First-principles data

| Crystal | Space group | System | Functional | Remark | Result | lab value |
|---|---|---|---|---|---|---|
| YSc2N3 | - | (110) film, about 9 Å thick ({100} on the underlying cubic axes), with Al for the outermost Y | DFT-PBEsol | - | ionization energy 4.1 eV | - |
| (110) cubic gallium monoarsenide surface | - | 4.1-Å-thick slab | optB88-vdW | - | E_vac − E_CBM 3.9 eV | electron affinity = 4.07 eV (single crystal, (110) face, photoelectric threshold minus gap) |
| nickel (Ni) | - | (0001)-oriented film, ca. 8 Å thick | DFT (LDA) | - | workfunction 5.5 eV | - |
| ordered In0.5Ga0.5Se | P-3m1, #164 | Zn(Ga) defect, doped at 1 in 8, biaxially strained by -1.2% in the (0001) plane | PBE+D3(BJ) | doubtful | energy of substitution 0.6 eV | - |
| (100) Sr2ZrTiO6 surface | I4/m, #87 | 11.2-Å-thick slab | B3LYP | - | calculated band gap 4.9 eV | - |
| LaRh3B2 | P6/mmm | neutral Rh vacancy, 36-atom cell, from the pure elements | DFT-r2SCAN | - | defect formation energy 2.9 eV | - |
| La2Au3Sb | Pmm2 | neutral Sb vacancy, under +1% of biaxial strain in the (001) plane (on the ordered crystal's own axes), 24-atom cell, from the pure elements | WC | doubtful: it includes the strain energy of another functional's geometry | defect formation energy 2.2 eV | - |
| ordered Sn0.4Si0.6C | R3m, #160 | V(Si)× defect (site 3 of 3), supercell size: 30 atoms, reference: pure elements | DFT-PBEsol | - | defect formation energy 7.1 eV | - |
| CrPI | R3m | sheet, 3 layers | rev-vdW-DF2 | - | magnetic moment 0.7 μ_B/atom | - |
| PbGeC2 | P-4m2, #115 | V(Pb)× defect, 32-atom supercell | DFT-r2SCAN | - | calculated largest spacing between adjacent energy levels near the Fermi level 0.427 eV; calculated highest occupied to lowest unoccupied eigenvalue gap 0.038 eV | - |
| α-tin(II) oxide | P4/nmm, #129 | - | DFT-PBEsol | doubtful: the gap is so narrow that the bands may be crossed or inverted | calculated minimum direct band gap 1.897 eV | smallest direct gap = 2.27 eV |
| ordered CdS0.5Se0.5 | R-3m, #166 | - | DFT (LDA) | - | avg. Fermi velocity vF 3.527 10⁵ m/s | - |